Computed values

With harmonic transition-state theory on r2SCAN+rVV10//rev-vdW-DF2, we obtain for (CH₃)₂NNH₂* → CH₃N(CH₂)NH₂* + H* on Rh(111) already carrying 3.0 × 10¹⁴ PF₃/cm² (slab area 1.01 × 10⁻¹⁴ cm² per cell) (remark: the same calculation in rev-vdW-DF2 missed its lab check on clean surfaces' barriers; the barrier may be too high, as the path starts above the reactants' lowest state; the layer rearranges into a higher form than its reference, and a lower one may exist; the slab's lower magnetic state isn't used; may be too fast, as any rise to the separated fragments isn't counted) a 200 °C forward rate constant, log10(k/s⁻¹) of 2.7, a 300 °C forward rate constant, log10(k/s⁻¹) of 4.6 and a 400 °C forward rate constant, log10(k/s⁻¹) of 6.0. Calculations on gaseous NiF(iPr-amd) (name: (N,N'-diisopropylacetamidinato)fluoronickel) with B2GP-PLYP-D3(BJ)//ωB97X-D3(BJ) (remark: not checked against measurements; a ground state's spin is unsure) yield an adiabatic ionisation energy of 7.65 eV. Calculations on Ba-doped m-Hf₀.₅Zr₀.₅O₂ (P21/c), 3.12 cat% Ba, with 1.56% compensating O vacancies (epitaxial constraint: polar phase (001), biaxial strain -2%, orientation of lowest energy for this phase, 1 SQS, Zr₁₆Hf₁₅BaO₆₃) with r2SCAN+rVV10 yield a mean net Bader charge of Ba of 1.52 e. With HISS, we obtain for one F atom replacing one O atom in amorphous In-Zn oxide (In:Zn atomic ratio 1:3) (remark: a learned potential made the glass; not checked against measurements; some sites trap no further electrons; some of its traps are shallow in r2SCAN, and may ionise in a larger cell) a standard deviation among sites of the thermodynamic charge transition level (+1/-1) of 0.37 eV. With transition-state theory on HSE06-D3(BJ)//r2SCAN+rVV10, we obtain for the etch step (*Ge)2(*GeF)GeF + NH3(g) → (*Ge)2(*GeF)Ge(NH2) + HF(g) (NH3 replacing F) on F-terminated Ge(100)-(2×1) (one F per dimer atom) (simulation box with 1.28 nm² in-plane area) (remark: r2SCAN+rVV10 missed its lab check on barriers; a lower path may exist; the products lie above the transition state) a log10(r/s⁻¹) for barrier crossing per vacant site from the gas at 1 Torr and 600 °C of 4.0, a log₁₀ of the surface reaction rate constant k (s⁻¹) from the adsorbed state at 25 °C of 7.3, a log₁₀ of the surface reaction rate constant k (s⁻¹) from the adsorbed state at 250 °C of 9.4 and a log₁₀ of the surface reaction rate constant k (s⁻¹) from the adsorbed state at 600 °C of 10.5. Calculations on an intermediate of the gas-phase ligand exchange Rh(EtCp)(CO)2 + Al(CH3)3 → Rh(CH3)(CO)2 + Al(EtCp)(CH3)2 (singlet, with both the old and the new bonds) with ωB97X-D3(BJ) yield a Rh–C distance (bond broken in the reaction) of 2.38 Å, a Mayer bond order (MBO) of the Rh–C bond cleaved during the reaction of 0.69, an Al–C distance (bond broken in the reaction) of 2.23 Å, a Mayer bond order (MBO) of the Al–C bond cleaved during the reaction of 0.41, a Rh-C bond distance (bond that forms during the reaction) of 2.16 Å and a Rh-C Mayer bond order (bond formed by the reaction) of 0.66. Calculations on a Zn atom (bonded to 4 O; 3.92 Å from the defect) at an O vacancy holding one H (charge +1; as H on metal; the missing O was bonded to 1 Ga and 2 Zn; nearest metals Ga at 1.7 Å, Zn at 1.9 Å, Zn at 3.3 Å, Zn at 3.3 Å and Ga at 3.3 Å) in a-Ga-Zn-O (cation ratio Ga:Zn = 1:2) with LAK on r2SCAN geometries (remark: such values missed their lab check; a learned potential made the glass) yield a ⁶⁷Zn quadrupolar coupling constant C_Q of 20.8 MHz. With r²SCAN, we obtain for an O atom (bonded to 4 In; 3.71 Å from the defect) at an O vacancy (charge 0; the missing O was bonded to 3 In and 1 Ga; nearest metals In at 1.5 Å, In at 2.4 Å, Ga at 2.5 Å, In at 2.6 Å and In at 2.8 Å) in a-In-Ga-O (cation ratio In:Ga = 3:1) (remark: not checked against measurements; a learned potential made the glass; it may ionize in a larger cell; includes a lasting rearrangement of the glass; with the core hole its sign may differ) an initial-state O 1s core-level binding energy shift relative to the O average in the defect-free film of 0.03 eV and an O 1s binding energy shift without final-state effects, relative to the same atom in the absence of the defect of -0.09 eV. Calculations on the recoil ejection of H from the surface of GaN(10-10), with one F on each top Ga and one H on each top N (kick along the outward normal to the H atom, which has 1 H-N bond to the surface and lies 0.65 Å below the highest atom, 0.99 nm² cell at 0 K, one trajectory after a recoil of 5.469 eV) with r2SCAN molecular dynamics yield a change in potential energy ΔU at t = 1.79 fs of 2.05 eV, a change in potential energy ΔU at t = 4.33 fs of 4.06 eV, a change in potential energy ΔU at t = 8.36 fs of 4.85 eV, a change in potential energy ΔU at t = 14.17 fs of 5.14 eV and a change in potential energy ΔU at t = 21.49 fs of 5.19 eV. Calculations on the etch step SF4(g) → F (on 1 Mg) + SF3 (on 2 Mg and 1 O), with the surface's Mg-O parted (SF4 breaking its S-F bond) on clean MgO(100) surface (simulation box with 1.41 nm² in-plane area) with rev-vdW-DF2//r2SCAN+rVV10 (remark: not checked against measurements; a barrierless path may exist; the path starts from an adduct; the saddle covers only a later part of the step) yield a forward barrier from the adsorbed state of 0.66 eV and a saddle-point energy relative to the separated-reactant asymptote of -0.63 eV. Calculations on the gas-phase dissociative ionization e⁻ + Cr(CO)4(PF3) → Cr(CO)3(PF3) + CO⁺ + 2 e⁻ with r2SCAN-D4//ωB97X-D3(BJ) (remark: not checked against measurements) yield an E_th (thermochemical, 0 K) of 15.79 eV. With PBEsol, we obtain for I randomly substituted for Cu in cubic Cu in Fm-3m (defect-to-lattice-site ratio 2.9:100) a typical I–I NN distance of 3.87 Å, a typical d_NN(I→Cu) of 2.60 Å and a typical Cu–Cu NN distance of 2.47 Å.